| Formula | Symmetry | Method | Lowest optical phonon at the zone centre (negative if imaginary) [cm⁻¹] |
|---|---|---|---|
| SnCd₃S₂Se₂ | Cmmm | DFT-PBEsol | 33.78 |
| gold palladium antimonide (AuPdSb) | F4̄3m | DFT-HSE06 | 90.33 |